First-principles data

the transition state of the gas-phase ligand exchange Ru(CH3)Cp(CO)2 + Zn(C2H5)2 → Ru(C2H5)Cp(CO)2 + Zn(C2H5)(CH3) (singlet path) was studied in ωB97X-D3(BJ), where its r_Ru–C (breaking bond) equals 2.99 Å, its MBO of the breaking Ru–C bond equals 0.14, its r_Zn–C (breaking bond) equals 2.03 Å, its MBO of the breaking Zn–C bond equals 0.80, its forming Ru–C bond length equals 3.32 Å and its Mayer's bond order for the nascent ruthenium-carbon bond equals 0.08.
Within ωB97X-D3(BJ), the gas-phase reaction Ru(C2H5)Cp(CO)2 + Si(NH2)(OSiH3)3 → Ru(NH2)Cp(CO)2 + Si(OSiH3)3(CH2CH3) (second reactant: a molecular model of an amino group on oxide; surface modeled: silicon oxynitride) is found to have a d(Ru-C) for the reacting bond of reactant 1 of 2.13 Å, a Mayer bond order of the reacting Ru-C bond in the first reactant of 0.91, a Hirshfeld charge of Ru in the first reactant of 0.33 e, a d(Si–N) of the reacting bond in the second reactant of 1.70 Å, a Mayer's bond order for the reacting silicon-nitrogen bond in the second-listed reactant of 1.31 and a partial atomic charge (Hirshfeld) on the reacting silicon of the second reactant of 0.58 e.
the gas-phase protolysis Ru(MeCp)2 + HI → Ru(MeCp)I + MeCpH (MeCpH: 1-methylcyclopentadiene) was studied in ωB97X-D3(BJ), where its d(Ru-C) for the reacting bond of reactant 1 equals 2.16 Å, its Mayer bond order of the reacting Ru-C bond in the first reactant equals 2.42, its Hirshfeld charge of Ru in the first reactant equals 0.30 e, its d(H–I) of the reacting bond in the second reactant equals 1.61 Å and its Mayer's bond order for the reacting hydrogen-iodine bond in the second-listed reactant equals 0.99.
Within ωB97X-D3(BJ), the gas-phase ligand exchange Ru(CH3)Cp(CO)2 + Al(CH3)3 → Ru(CH3)2(CO)2 + Al(CH3)2Cp is found to have an interatomic distance R(Ru-C) of the newly created bond in the first product of 2.04 Å, a Ru–C Mayer bond order in the first product (new bond) of 1.09, a net atomic charge of Ru in the first product by Hirshfeld partitioning of 0.42 e, a new Al–C bond length in the second product of 2.26 Å, a Mayer bond index for the Al-C bond formed in the second product of 1.88 and a net charge on Al in the second product from Hirshfeld population analysis of 0.50 e.